Formula; Symmetry; Theory; Energy of mixing from Sn4S5Se3 and Sn4S5Te3 in the Cm structure [meV/atom]
monoclinic S5Se2Sn4Te; Cm; PBEsol; 7.549